DFT results

scalar-relativistic Hartree-Fock gives an isolated pair of neutral Pb and Bi atoms (lowest electronic state found, relative to the separate atoms) (remark: not checked against measurements; lacks spin-orbit coupling, which matters here) a potential energy of interaction with the atoms 2 Å apart of 7.312 eV, a potential energy of interaction with the atoms 2.2 Å apart of 3.053 eV, a potential energy of interaction with the atoms 2.4 Å apart of 1.147 eV and a potential energy of interaction with the atoms 2.6 Å apart of 0.128 eV.
r2SCAN+rVV10//rev-vdW-DF2 predicts that Al/Co-terminated CoAl(110) with adsorbed CH2NH (remark: the same calculation in rev-vdW-DF2 missed its lab check; the slab's lower magnetic state isn't used) has an adsorption energy E_ads (negative = bound) of -2.37 eV and a formation energy (gas-phase references: CH4, NH3, H2) of 0.31 eV.
scalar-relativistic MP2 gives a single gas-phase pair of neutral F and Ca atoms (lowest-energy state found, with respect to the isolated atoms) (remark: not checked against measurements) a potential energy of interaction with the atoms 0.125 Å apart of 9159.8 eV, a potential energy of interaction with the atoms 0.15 Å apart of 6729.1 eV, a potential energy of interaction with the atoms 0.2 Å apart of 3925.3 eV, a potential energy of interaction with the atoms 0.25 Å apart of 2456.2 eV, a potential energy of interaction with the atoms 0.3 Å apart of 1634.0 eV and a potential energy of interaction with the atoms 0.35 Å apart of 1148.5 eV.
r2SCAN+rVV10 gives the reaction NH2(surface) + HCl(g) → Cl(surface) + NH3(g) on AlN(10-10), with one NH2 on each top Al and one H on each top N, after replacing 2.2 NH2 per nm² by Cl (0.93 nm² cell) (remark: not checked against measurements) a mean energy change of the reaction on going from zero to this coverage of -1.04 eV and an average ΔE of reaction over the coverage range from 1.1 per nm² to the present coverage of -1.03 eV.
r²SCAN gives the vacancy–hydrogen complex (Vac_B–H_i) in hexagonal boron nitride (at the measured lattice, charge -2, C1 symmetry, atom: the defect's H, with 1 N as neighbours) (remark: the structure may be metastable in r2SCAN) a d(H···N) to the closest acceptor that N–H points towards of 1.66 Å, a N···N distance to the nearest acceptor that the N–H bond points toward of 2.6 Å and a donor–hydrogen–acceptor angle for N–H and the nearest acceptor it faces (N) of 144 °.
GGA-PBEsol predicts that Pt at the Cu(111)/β-Si3N4(0001) coincidence interface (interfacial solute density of one atom per 0.50 nm², 9:1 surface cells in coincidence at 0°, Si3N4 side strained by -0.3% and -0.3%) (remark: the same calculation in r2SCAN missed its lab check; an idealized interface, with no sites tried inside the Si3N4; the conductor would break within itself first; the fracture surfaces are metastable; includes a transfer of charge that parted faces wouldn't have) has a Rice-Wang change in work of separation per solute atom, solute on the Si3N4 fracture surface (negative if embrittling) of 0.97 eV.
rev-vdW-DF2 gives CCCHCC* → CCHCC* + C* on Ru(10-11) (remark: this method missed its lab check) a reaction barrier measured from the adsorbed reactant of 0.88 eV.
LDA gives rutile TiO2 with 2 Al for Ti and 1 O vacancy in 16 formula units (lowest arrangement found, (101) film strained 50% of the way to the lattice of IrO2, space group Cm) (remark: not checked against measurements; the rutile cell can't hold a distortion that may lower it; functionals give different space groups; for one orientation of the dopants) a total-energy difference (strained minus stress-free cell) of 1.4 meV per formula unit, a ⟨σ∥⟩ (tension positive) of -0.9 GPa, a strain applied to the film plane via the basal-plane lattice parameter (tension positive) of -1.06 % and an in-plane strain εc imposed through lattice constant c (tensile > 0) of 3.90 %.
scalar-relativistic PBE0 predicts that a single gas-phase pair of neutral Be and Cl atoms (lowest-energy state found, with respect to the isolated atoms) (remark: not checked against measurements) has a potential energy of interaction with the atoms 0.07 Å apart of 8842.4 eV, a potential energy of interaction with the atoms 0.1 Å apart of 5259.8 eV, a potential energy of interaction with the atoms 0.125 Å apart of 3707.3 eV, a potential energy of interaction with the atoms 0.15 Å apart of 2751.2 eV, a potential energy of interaction with the atoms 0.2 Å apart of 1684.3 eV and a potential energy of interaction with the atoms 0.25 Å apart of 1118.1 eV.
HSE06 on r2SCAN geometries gives an In atom (bonded to 6 O; 3.91 Å from the defect) at interstitial H (charge -1; as H on metal; nearest metals In at 1.8 Å, In at 1.9 Å, Ga at 2.8 Å, In at 3.4 Å and Ga at 3.5 Å) in amorphous mixed oxide of indium, gallium and zinc in the atomic proportions 2:1:1 (remark: such values missed their lab check, which had only other elements; a learned potential made the glass; usually not the lowest form at this charge) a C_Q(¹¹⁵In) of 131 MHz.
r2SCAN+rVV10 gives one He atom in non-crystalline SiC hydrogenated to 42 at.% H (cell formula Si40C44H60) (solute at rest in its lowest-energy site in one amorphous cell, centred 2.42 Å from the nearest atom of the solute-free host, minimum solute–host separation r(He–H) = 2.44 Å) (remark: the glass is a bond-switching model) a q_Bader(He) of -0.02 e, a maximum host-atom displacement of 0.03 Å and a ΔE_strain of the amorphous host of 0.00 eV.
r2SCAN ΔSCF on HSE06 geometries predicts that an O atom (bonded to 3 Hf at 2.04 to 2.10 Å; 5.9 Å into the amorphous HfO2 from the interface) in a stack of amorphous La2O3 on amorphous HfO2 (remark: atoms' shifts narrowly missed their lab check; one small model of the interface; includes this model's interface dipole) has an O 1s binding energy shift relative to the average inside the amorphous La2O3 of 1.38 eV.
r2SCAN+rVV10 predicts that H2O adsorbed on bare monoclinic HfO2(001) (coverage 0.95 per nm², intact) (remark: the surface is metastable, as it has a lower form; at best metastable, as a reacted form is lower in r2SCAN+rVV10) has a net Bader charge of the adsorbate of 0.02 e and a vacuum level shift upon adsorption of -0.51 eV.
HSE gives Ge on N's site in wurtzite GaN [P63mc] (net spin 2 μB at charge +3 and 3 μB at charge +2) (remark: one charge is never the lowest (negative U); the same atoms are lower as another defect; the spin is unsure; a lower electronic state was found; such energies were too low in their lab check) a vertical emission energy for radiative capture of an electron by the defect in charge state +3 of 0.57 eV and an E_abs for hole photoemission to the valence band from q = +3 (vertical) of 2.64 eV.
ωB97M-V/SMD//B3LYP-D4 gives the aqueous cleavage of the Si-O bond of Si(CH3)3-OSiH3 (a cluster model of a low-k organosilicate) by water (helped by acetic acid) (3 further explicit waters, etchant at 1 mol/L, direct path with no adduct) (remark: this method missed its lab check) an electronic energy of the reactant complex relative to the isolated reactants of -36.4 kJ/mol, an electronic energy of the transition state relative to the separated reactants (Si-O forms, Si-O breaks and H transfer) of 53.4 kJ/mol and an electronic energy of the post-reaction complex with respect to the separated reactants of -22.3 kJ/mol.
HSE predicts that a regular Si-Si bond site with sulfur added near the interface between SiO2 and a (001)-oriented Si substrate (model 2) (depth in Si = 1.9 Å, relative to interface 1) (remark: one site in one model; shallow levels aren't counted; the passivant doesn't stay bonded at the defect; the defect moves or rebonds away from this site) has a most stable charge state over the full Si bandgap of 0.00 e.